First-principles data

compound, symmetry, method, result, lab value
trigonal AgPbSeI, P3m1, DFT (r2SCAN), ρ 6.72 g/cm3; E_compound − E_competing phases 47 meV atom⁻¹; cohesive energy 2.82 eV per atom, -
chalcostibite-type copper antimony diselenide, -, r2SCAN+D4, computed band gap Eg 0.5 eV, band gap = 1.09 eV
hexagonal calcia, P6_3/mmc, DFT (r2SCAN), computed smallest valence-to-conduction band separation at the same k-point 3.99 eV, "CaO (NaCl structure, Fm-3m): smallest direct gap = 6.88 eV (2 K, at X)"
rhombohedral K4Te3, R-3m, r2SCAN+rVV10, average volume per atom 42 Å³ per atom, -